DFT results

At the r2SCAN+rVV10 level, Li2Ca(CO3)2 [R-3] shows an electron mass (in the ab plane) of 2.5 m_e and an electron mass (along c) of 2.1 m_e. At the r²SCAN level, LaPd2Sb2 [I4/mmm] shows an energy of formation of -0.92 eV per atom. At the r2SCAN+rVV10 level, Y4RhTe2Se [P2/m] shows a states at the Fermi level per eV per atom of its element (Y 4d) of 0.89, a states at the Fermi level per eV per atom of its element (Rh 4d) of 0.21, a states at the Fermi level per eV per atom of its element (Te 5s) of 0.010, a states at the Fermi level per eV per atom of its element (Te 5p) of 0.11 and a states at the Fermi level per eV per atom of its element (Se 4p) of 0.071. At the r2SCAN+rVV10 level, Ca5GeBi2 [Pnma] shows a hole mass (along a) of 0.24 m_e, a hole mass (along c) of 1.1 m_e and a hole mass (along b) of 3.0 m_e. According to r²SCAN, CoNi5As [P4/mmm] has a log moment slope with log volume of 0.85 and a hydrostatic bulk modulus of 189 GPa. According to r²SCAN, Zr4TiN5 [I4/m] has a states at the Fermi level of 0.37 per eV per atom. According to r²SCAN, Mg3Zr5 [Pmm2] has a mean Bader basin volume (Mg) of 11.3 Å³ and a mean Bader basin volume (Zr) of 29.9 Å³. According to r²SCAN, CaTi4S8 [C2/m] has an elastic constant (C44) of 15.7 GPa, an elastic constant (C55) of 17.6 GPa, an elastic constant (C66) of 50.4 GPa, an elastic constant (C15) of -1.9 GPa, an elastic constant (C25) of 0.7 GPa and an elastic constant (C35) of 1.1 GPa. At the r²SCAN level, NiPdB [P21/m] shows a nearest neighbours (B–B) of 1.87 Å, a nearest neighbours (Ni–B) of 2.02 Å and a nearest neighbours (Pd–B) of 2.24 Å. At the r²SCAN level, potassium nitrate phase IV [Pnma] shows an elastic constant (C44) of 10.2 GPa, an elastic constant (C55) of 12.9 GPa and an elastic constant (C66) of 12.0 GPa. At the r2SCAN+U+rVV10 level, CsTl2FeCl5 [I4/mcm] shows a net moment of 0.00 μB per atom. According to r2SCAN+rVV10, RbMgScBr6 [P-31c] has an electron density of states mass of 9.9 m_e, an effective density of conduction states at 300 K of 7.8e+20 per cm³, a distance to the next conduction band of 0.00 eV, a hole mass of 3.7 m_e, a hole density of states mass of 9.4 m_e and an effective density of valence states at 300 K of 7.2e+20 per cm³. At the GW (G0W0 from r2SCAN) level, CrO3 [Ama2] shows a calculated band gap of 3.99 eV. In experiments on CrO3 (Ama2), the optical gap is 2.0 eV. At the r²SCAN level, Ca2MgZn3Ge4 [P-4m2] shows a plasma frequency of 4.99 eV, a rms Fermi velocity of 9.81 ×10⁵ m/s, a resistivity times mean free path of 22.0 ×10⁻¹⁶ Ω m², a lowest plasma frequency of 1.39 eV, a highest plasma frequency of 6.03 eV and a resistivity times mean free path along best axis of 15.4 ×10⁻¹⁶ Ω m². According to r2SCAN+rVV10, KGeF3 [P21/m] has an energy of formation of -2.66 eV per atom. At the r2SCAN+U level, Ca3Fe7Si6O24 [P1] shows an elastic constant (C45) of -6.8 GPa, an elastic constant (C46) of -0.3 GPa and an elastic constant (C56) of 0.1 GPa. At the r2SCAN+rVV10 level, K2CeMgS4 [P2/m] shows a field gradient Vzz (Ce) of 7.85 ×10²¹ V/m², a field gradient's asymmetry (Ce) of 0.83, a field gradient Vzz (Mg) of -0.26 ×10²¹ V/m², a field gradient's asymmetry (Mg) of 0.74, a quadrupole coupling size (Mg) of 1.24 MHz and a highest NQR line (Mg) of 0.342 MHz. According to r²SCAN, Ir11Zn6B6 [Pmmm] has an interband ε2 (3 eV) of 13 and an interband ε2 (5 eV) of 9.6. At the r²SCAN level, ScMgRhPd [F-43m] shows a states at the Fermi level of 0.46 per eV per atom. According to r²SCAN, Rh3Pd2 [R-3m] has a shear modulus of 98.9 GPa, a Young's modulus of 261 GPa, a Poisson ratio of 0.32, a density of 12.2 g/cm³, a hydrostatic bulk modulus of 237 GPa and a universal anisotropy index of 0.65. According to r²SCAN, CaScRh [P4/nmm] has a colour CIELAB (L*) of 69, a colour CIELAB (a*) of 8, a colour CIELAB (b*) of -6 and a colour CIELAB (C*) of 10. At the HSE level, Pd2Se3 [Pmmn] shows a calculated least direct gap of 1.02 eV and a calculated band gap with spin-orbit coupling of 0.88 eV. According to HSE, NaV2AsO8 [C2/m] has a calculated band gap of 3.99 eV. At the r²SCAN level, Y3Mg3PdAu2 [P-62m] shows a states at the Fermi level per eV per atom of its element (Y 4d) of 1.33, a states at the Fermi level per eV per atom of its element (Pd 4d) of 0.16 and a states at the Fermi level per eV per atom of its element (Au 5d) of 0.067.